[r2SCAN+rVV10] bare Cu(111), reaction Ta(NMe2)5 → C10H29N5Ta* + H* (by C-H scission; Ta(NMe2)5 = pentakis(dimethylamido)tantalum) at a full inhibitor layer of aniline (bound by aniline → C6H6N* + ½ H2; 5.4 per nm²), less one molecule per cell,, 1.48 nm² cell (remark: not checked against measurements; from a constrained structure, not a true saddle): transition-state energy (relative to the separated reactants) = 2.99 eV, activation barrier (from the adsorbed state) = 3.66 eV, shift of the transition-state energy by the inhibitor (inhibited less uninhibited surface, each at its best site) = 3.64 eV
[rev-vdW-DF2//r2SCAN+rVV10] (-111) facet of monoclinic HfO2 bearing 2.3 terminal and 2.3 bridging hydroxyl (OH) groups per square nanometer, reaction O-[C3H9Si]* + HfCl4 → O-HfCl3* + [C3H9Si]Cl at a full inhibitor layer of (dimethylamino)trimethylsilane (bound by SiMe3(NMe2) + H* → SiC3H9* + C2H7N; 3.1 per nm²), supercell area of 1.31 nm² (remark: not checked against measurements; a higher saddle may lie on the way): transition-state energy (relative to the separated reactants) = 2.32 eV, activation barrier (from the adsorbed state) = 2.60 eV
[optB88-vdW//r2SCAN+rVV10] clean (110) facet of W, reaction [C3H2N2]H* + MoCl5 → [C3H2N2]MoCl4* + HCl at a full inhibitor layer of imidazole (bound by imidazole → C3H3N2* + ½ H2; 6.1 per nm²), supercell area of 1.48 nm² (remark: not checked against measurements; from a constrained structure, not a true saddle): transition-state energy (relative to the separated reactants) = -0.64 eV
[rev-vdW-DF2//r2SCAN+rVV10] bare (100) face of TiN, reaction [CH3O]* + Mo(CO)6 → [CH3O]Mo(CO)5* + CO at a full inhibitor layer of trimethoxy(propyl)silane (bound by Si(nPr)(OMe)3 → SiC5H13O2* + CH3O*; 1.7 per nm²), supercell area of 1.78 nm² (remark: not checked against measurements; an unconfirmed saddle): transition-state energy (relative to the separated reactants) = 0.80 eV, activation barrier (from the adsorbed state) = 1.20 eV
[rev-vdW-DF2//r2SCAN+rVV10] clean (0001) facet of Ru, reaction TiBr4 → TiBr3* + Br* at a full inhibitor layer of (dimethylamino)trimethylsilane (bound by SiMe3(NMe2) → SiC5H14N* + ½ H2; 1.9 per nm²), less one molecule per cell,, supercell area of 1.57 nm² (remark: not checked against measurements; an unconfirmed saddle; the inhibitors move aside, over an unknown barrier): transition-state energy (relative to the separated reactants) = -3.31 eV, activation barrier (from the adsorbed state) = 0.49 eV, shift of the transition-state energy by the inhibitor (inhibited less uninhibited surface, each at its best site) = 0.42 eV